crystal, space group, system, theory, surface energy σ [J/m²]
PtTcP8F24, P-43m, (100) surface, r²SCAN+rVV10, 0.06
Li2Pt2Ga3Si, P-4m2, (001) surface, DFT-r2SCAN, 0.72
SnPt2Sc2Sb, #115, (201)-oriented surface, DFT-r2SCAN, 1.48
GaMgLa, #189, (20-21)-oriented surface, DFT-r2SCAN, 1.05